DFT results

According to PBEsol at r²SCAN's lattice, H in an interstitial position neighboring N in an interstitial position (H$_\text{i}$–N$_\text{i}$) in baddeleyite-type hafnium(IV) oxide (defect charge +2, C1 point symmetry) (remark: the structure may be metastable in r2SCAN) has a H···O distance from the defect H atom to the nearest acceptor it points toward of 2.036 angstrom and a bond length r(N–H) in the defect centre of 1.051 angstrom. At the HSE06 at r²SCAN's lattice level, N at the O position neighboring H in an interstitial position (N$_\text{O}$–H$_\text{i}$) in monoclinic gallium sesquioxide (defect charge 0, O site with coordination number 3, local symmetry Cs) shows a H···O distance from the defect H atom to the nearest acceptor it points toward of 1.673 angstrom and a bond length r(N–H) in the defect centre of 1.026 angstrom. According to HSE06 at r²SCAN's lattice, N at the O position neighboring H in an interstitial position (N$_\text{O}$–H$_\text{i}$) in α-aluminum(III) oxide (defect charge 0, C1 point symmetry) has a H···O distance from the defect H atom to the nearest acceptor it points toward of 1.862 angstrom and a bond length r(N–H) in the defect centre of 1.020 angstrom. At the RPBE at r²SCAN's lattice level, interstitial H next to interstitial O in bixbyite In2O3 (Ia-3) (charge -1, C3 symmetry) shows a H···O distance from the defect H atom to the nearest acceptor it points toward of 2.332 angstrom and a bond length r(O–H) in the defect centre of 0.972 angstrom. According to DFT-r2SCAN, a Si vacancy defect neighboring H in an interstitial position (v$_\text{Si}$–H$_\text{i}$) in low quartz (silicon(IV) oxide) (charge -3, C1 symmetry, atom: the defect's H, with 1 O as neighbours) (remark: may depend on the cell's size and k-points) has a H...O separation to the closest acceptor toward which the O-H bond is directed of 1.44 angstrom, a D···A distance (O–H···O, nearest acceptor faced by the bond) of 2.48 angstrom and an O–H···O bond angle for the closest acceptor that O–H points towards of 169 deg.